First-principles data

BiSc4Te3 (No. 139) by r²SCAN+rVV10 => formation energy -1.19 eV per atom